DFT results

| Compound | Symmetry | System | Functional | Remark | Result | experiment |
|---|---|---|---|---|---|---|
| Ba3IrO6 (010) | C2/m, monoclinic | 6.0 Å film | r²SCAN | not the ground state | magnetic moment per atom 0.30 Bohr magnetons per atom | - |
| Ba3SSe2 | P-3m1, trigonal | neutral missing selenium atom, 24-atom cell | r²SCAN | - | average nearest-neighbor outward relaxation at the defect site 0.070 Å; displacement d_max of the most displaced host atom 0.072 Å | - |
| Y4ZnGa3 | Pmm2 | Si substituting for Ga (site 3 of 3), 1 in 12 | r²SCAN+SOC | doubtful: it includes the strain energy of another functional's geometry | substitutional energy -0.37 eV | - |
| Ba2NiO4 (001) | I4/mmm, tetragonal | 19.3 Å film | HISS | - | electron work function 4.40 eV | - |
| SrGd2O4 | Fd-3m, cubic | neutral missing oxygen atom, 28-atom cell | GGA-PBEsol | - | net spin magnetic moment per cell 56 Bohr magnetons; largest atomic spin magnetic moment 6.852 Bohr magnetons | - |
| PuAs | Fm-3m | - | r²SCAN | - | magnetic moment per atom 2.49 Bohr magnetons per atom | saturation moment per atom = 0.175 μB (NaCl type, extrapolated to 0 K) |
| As3Se4 | R-3m, rhombohedral | - | rVV10 | - | average volume per atom 24.2 Å^3/atom | - |
| TiMnSb | P63/mmc, hexagonal | - | GGA-PBEsol | - | lattice parameter a 4.481 Å; length of lattice vector c 5.496 Å; density 7.805 g/cc; average nearest-neighbor distance ⟨d_NN⟩ 2.641 Å; shortest interatomic distance 2.587 Å | - |
| CaLaCuGa (110) | F-43m, cubic | 12.8 Å film | r²SCAN+SOC | - | mean density of states in a window of roughly ±0.2 eV centred on E_F 0.686 states/eV per atom | - |
| Sc2ZrNiCu2Ga3 | Amm2, orthorhombic | - | r²SCAN | - | average volume per atom 15.9 Å^3/atom | - |
| Sc3Ni2Ga (110) | P4/mmm, tetragonal | 6.7 Å film | GGA-PBEsol | - | surface energy σ 1.46 J m-2 | - |
| Ca2Mg6Y (10-10) | P6/mmm, hexagonal | 7.9 Å film | HSE06 | doubtful: it includes the strain energy of another functional's geometry | surface energy σ 0.69 J m-2 | - |